Calculated properties

## Zn(C2H5)2 adsorbed on Rh(111) precovered with 2.5 Me-amd per nm², 1.57 nm² cell, Me-amd: N,N'-dimethylacetamidinate
optB88-vdW//rev-vdW-DF2 results
remark: the same calculation in rev-vdW-DF2 missed its lab check on clean surfaces; it may split as it lands
adsorption energy ΔE_ads (exothermic negative): -1.01 eV

## OH-terminated amorphous SiO2 (4.1 OH nm⁻²), band of the O-H stretch of hydrogen-bonded OH bonded to Si (the higher in wavenumber of 2 such; one mode per cell) at the reacting site before the step O-H* + O-Hf(OH)3* → (O)2Hf(OH)2* + H2O (earlier: HfCl4 binds at O-H and loses Cl as HCl, then H2O replaces the grafted group's Cl with OH, releasing HCl (three times)), 1.5 nm² cell
r²SCAN+rVV10 results
remark: such values missed their lab check in r2SCAN+rVV10; one small patch, and a learned potential made the glass; rough for a hydrogen-bonded group
anharmonic frequency (Morse estimate): 3323 1/cm

## gaseous Si(NHtBu), name: (tert-butylamido)silicon
G0W0@ωB97X-D3(BJ)//ωB97X-D3(BJ) results
remark: not checked against measurements
ionization energy of occupied level 7, counted from the highest, degenerate levels grouped: 13.4 eV
ionization energy of occupied level 8, counted from the highest, degenerate levels grouped: 13.4 eV
ionization energy of occupied level 9, counted from the highest, degenerate levels grouped: 13.8 eV
ionization energy of occupied level 10, counted from the highest, degenerate levels grouped: 14.2 eV
ionization energy of occupied level 11, counted from the highest, degenerate levels grouped: 15.0 eV
ionization energy of occupied level 12, counted from the highest, degenerate levels grouped: 15.5 eV

## reaction Si(SiH3)2F-SiH3 + NH2O⁻ (Si-Si cleavage, aqueous, Si cluster model), 3 further explicit waters, etchant at 1 mol/L, associative path
ωB97M-V/SMD//B3LYP-D4 results
remark: this method missed its lab check
Gibbs free energy change from the separated reactants to the product complex at 25 °C: -130.2 kJ mol⁻¹

## In-Ga-O in the amorphous phase (In:Ga at. ratio 1:2), O atom (bonded to 3 Ga; 3.28 Å from the defect) at an O vacancy with one H 3.4 Å away (charge +1; as H on metal; the missing O was bonded to 1 In and 3 Ga; the metals nearest to the vacant site are Ga at 1.8 Å, Ga at 2.0 Å, Ga at 2.2 Å, In at 2.7 Å and Ga at 3.3 Å)
LAK on r²SCAN geometries results
remark: such values missed their lab check; a learned potential made the glass
¹⁷O QCC (C_Q): 4.97 MHz

## interstitial O near the SiO2/Si0.75Ge0.25(001) interface, with the Si0.75Ge0.25 strained to Si, 2.4 Å into the amorphous SiO2 from interface 1, bonded to 2 Si at charge 0, bonded to 2 Si at charge -2
HSE06 results
remark: one site in one model; shallow levels aren't counted; the defect moves or rebonds away from this site; its depth differs with its charge
equilibrium trap charge state with the Fermi level at E_v of Si0.75Ge0.25: 0.00 e
stable charge state at the CBM of Si0.75Ge0.25: -2 e

## adsorbed cyclic CH(CH2CH3)CH2CH2CH2CH2 on the RuAl(110) surface exposing both Al and Ru
optB88-vdW//rev-vdW-DF2 results
remark: the same calculation in rev-vdW-DF2 missed its lab check
adsorption energy ΔE_ads (exothermic negative): -1.08 eV
ΔE_form (ref. CH4(g) and H2(g)): 3.57 eV

## first intermediate in the aqueous cleavage of the Ti-N bond of TiF3-NHTi(OH)3 (a cluster model of the oxidised surface of a nitride of Ti) by HF with H3O⁺, 3 further explicit waters, etchant at 1 mol/L, its parts already together, a path on which the metal first binds the new group; at this point: with the bond whole and a new group other than water on the metal
B3LYP-D4/C-PCM results
internuclear distance of the scissile Ti–N bond to the leaving group: 2.170 Å
new Ti–O bond length: 1.784 Å
new bond–leaving group bond angle: 95 °